DFT results

## C on O's site near the interface of amorphous SiO2 on β-Ga2O3(-201), 3.2 Å into the β-Ga2O3 from interface 1
HISS results
remark: one site in one model; a metastable level in HSE06; includes a wider rearrangement of the stack; the same calculation in HSE06 missed its lab check
(+3/+2) charge transition level above the VBM of β-Ga₂O₃: 2.47 eV
(+2/+1) charge transition level above the VBM of β-Ga₂O₃: 3.95 eV